AlGaInSb3 (space group Amm2), germanium incorporated on the aluminum sublattice (Ge_Al), 1 in 4
functional: MVS
average DOS within approximately ±0.4 eV of the Fermi level: 0.285 states/eV per atom

GaRhV6 (space group Pm-3), neutral gallium-site vacancy (v_Ga), 32-atom cell
functional: HSE06 hybrid DFT
average DOS within approximately ±0.4 eV of the Fermi level: 0.717 states/eV per atom

CoSi (space group Pnma)
functional: r2SCAN meta-GGA
average DOS within approximately ±0.2 eV of the Fermi level: 0.250 states/eV per atom
spin polarisation near the Fermi level: -0.13 %
largest local magnetic moment (spin contribution): 0.548 μ_B

Zn6S2Se3Te (space group P-4m2), neutral zinc-site vacancy (V_Zn) (site 3 of 3), 24-atom cell
functional: DFT (PBEsol)
calculated largest energy gap near the Fermi level: 1.365 eV
calculated gap between the highest occupied and lowest unoccupied levels: 0.000 eV

WMoIrAg (space group Pmm2), (010) surface, 6.7 Å film
functional: v2-sregTM
average DOS within approximately ±0.2 eV of the Fermi level: 0.744 states/eV per atom

Ir6Hf5Mg (space group C2/m), platinum incorporated on the iridium sublattice (Pt_Ir) (next to 6 Hf, 4 Ir and 2 Mg), 1 in 12
functional: MACE-MPA-0 (machine-learned potential)
ΔE_sub: -0.1 eV

W3GeSi5 (space group Fmm2)
functional: r2SCAN meta-GGA
a: 4.571 Å
b-axis length: 13.71 Å
c-axis length: 7.863 Å

Sn2S3, neutral sulfur-site vacancy (V_S) (4-fold site) in a sheet, 30-atom cell
functional: TPSS
ionisation energy: 5.3 eV